1. Zr3TiW2Si4 (Amm2): PET-OMAD-S (machine-learned potential) ΔH_f -0.8 eV atom⁻¹
2. trigonal Cr5Ba5O14 (No. 164), As_O center (2-fold site), 1/14 substitution: r2SCAN+rVV10 (remark: not the ground state) net magnetic moment of the simulation cell (spin only) 11 Bohr magnetons, maximum site-projected spin moment 2.500 Bohr magnetons
3. orthorhombic SiGe (No. 36), Bi_Ge center (next to 3 Ge and 1 Si), 1/18 substitution: OFR2 (remark: doubtful: it includes the strain energy of another functional's geometry) substitution energy 1.2 eV
4. tetragonal Pt3RhNb4(1 1 0) surface (No. 123), 9.9 Å thick film: SOGGA density of states within about 0.2 eV of the Fermi energy 0.929 states/eV per atom